1. V2CoNi2Si4 (P3m1, #156), Zn-on-Ni substitution (next to 2 Si and 6 V), substituted fraction x = 1/8: PBEsol+DMFT largest screened d-shell local moment in the paramagnetic phase 0.681 Bohr magnetons, largest instantaneous d-shell magnetic moment 2.079 Bohr magnetons
2. Ni2SiGe (P2_1, #4): PBEsol+DMFT largest screened d-shell local moment in the paramagnetic phase 0.038 Bohr magnetons, largest instantaneous d-shell magnetic moment 0.969 Bohr magnetons, quasiparticle mass enhancement 1.148
3. WMoGe2Si2 (110) surface (P4/mmm, #123), film thickness 9.2 Å: PBEsol+DMFT largest screened d-shell local moment in the paramagnetic phase 0.184 Bohr magnetons, largest instantaneous d-shell magnetic moment 1.785 Bohr magnetons, quasiparticle mass enhancement 1.061
4. Cs2PdSb2 (Cmcm), (010) surface, 15.1 Å film: PBEsol+DMFT largest screened d-shell local moment in the paramagnetic phase 0.008 Bohr magnetons, largest instantaneous d-shell magnetic moment 0.634 Bohr magnetons
5. FePd2Ni5 (I4/mmm, #139): PBEsol+DMFT largest screened d-shell local moment in the paramagnetic phase 2.628 Bohr magnetons, largest instantaneous d-shell magnetic moment 2.824 Bohr magnetons
6. Mn3GeC (Pm-3m, #221), Zn-on-Ge substitution, substituted fraction x = 1/7: PBEsol+DMFT largest screened d-shell local moment in the paramagnetic phase 1.111 Bohr magnetons, largest instantaneous d-shell magnetic moment 2.188 Bohr magnetons
7. NiAu2Sn4 (C2/m): PBEsol+DMFT largest screened d-shell local moment in the paramagnetic phase 0.033 Bohr magnetons, largest instantaneous d-shell magnetic moment 0.951 Bohr magnetons, quasiparticle mass enhancement 1.052
8. MgRuIrGe (110) surface (F-43m, #216), film thickness 4.3 Å: PBEsol+DMFT largest screened d-shell local moment in the paramagnetic phase 0.521 Bohr magnetons, largest instantaneous d-shell magnetic moment 1.529 Bohr magnetons, quasiparticle mass enhancement 1.371
9. IrCo2Al, (110) film, thickness of about 7 Å, with substitution of the outermost Al by Cu: PBEsol+DMFT largest screened d-shell local moment in the paramagnetic phase 0.871 Bohr magnetons, largest instantaneous d-shell magnetic moment 1.643 Bohr magnetons, quasiparticle mass enhancement 1.870
10. MnFe6CoB4 (Cmm2, #35): PBEsol+DMFT largest screened d-shell local moment in the paramagnetic phase 1.656 Bohr magnetons, largest instantaneous d-shell magnetic moment 2.497 Bohr magnetons
11. ZrMnCu4 (F-43m, #216): PBEsol+DMFT largest screened d-shell local moment in the paramagnetic phase 3.445 Bohr magnetons, largest instantaneous d-shell magnetic moment 3.589 Bohr magnetons
12. MnCr2O8 (P-3): PBEsol+DMFT largest screened d-shell local moment in the paramagnetic phase 2.825 Bohr magnetons, largest instantaneous d-shell magnetic moment 3.054 Bohr magnetons
13. Co3Ni (Pmmn), (100) surface, 4.0 Å film: PBEsol+DMFT largest screened d-shell local moment in the paramagnetic phase 1.093 Bohr magnetons, largest instantaneous d-shell magnetic moment 1.706 Bohr magnetons, quasiparticle mass enhancement 2.763
14. CoV (Pm-3m, #221), Fe-on-Co substitution, substituted fraction x = 1/16: PBEsol+DMFT largest screened d-shell local moment in the paramagnetic phase 0.851 Bohr magnetons, largest instantaneous d-shell magnetic moment 1.986 Bohr magnetons
15. orthorhombic GdCrO3, N-on-O substitution (4-fold site), substituted fraction x = 1/24: PBEsol+DMFT (remark: not the ground state) largest screened d-shell local moment in the paramagnetic phase 2.879 Bohr magnetons, largest instantaneous d-shell magnetic moment 3.030 Bohr magnetons
16. VFe5Pd2 (I4/mmm): PBEsol+DMFT largest screened d-shell local moment in the paramagnetic phase 1.764 Bohr magnetons, largest instantaneous d-shell magnetic moment 2.350 Bohr magnetons